DFT results

* NiNbGe [F$\bar{4}$3m, No. 216]: RPA@r2SCAN E$_f$ -0.27 eV atom⁻¹
* W$_3$Mo [P4/mmm, No. 123]: MACE-MPA-0 (machine-learned potential) mean atomic volume 15.9 Å^3/atom
* MoCrLa$_2$O$_8$ [C2, No. 5], +1% strain applied along the [001] axis: PBEsol0 magnetization M 0.17 μ_B/atom
* NaSrAs [F-43m]: PET-OMAD-S (machine-learned potential) VRH shear modulus G 16.07 GPa, Hill Young's modulus E$_H$ 40.87 GPa, elastic constant C$_{11}$ 56.81 GPa, elastic constant C$_{12}$ 16.24 GPa, elastic constant C$_{44}$ 13.75 GPa, VRH Poisson's ratio 0.271
* barium titanium selenide [P4mm, No. 99]: HSE N(E) within ~0.2 eV of E$_F$ 0.042 states/eV per atom
* PtNb$_2$ [P4/nmm, No. 129]: HSE computed band-gap energy 0.00 eV; vs experimental value: PtNb2 (P42/mnm): band gap = 0 eV (a metal, no gap)
* SnRu$_2$Mn [R$\bar{3}$m, No. 166]: r²SCAN mean atomic volume 14.9 Å^3/atom
* LuBaO$_2$Cl [P4mm, No. 99], using the BaLaO$_2$Cl cell parameters: HSE06+BSE n$_{BSE}$(589 nm) 1.939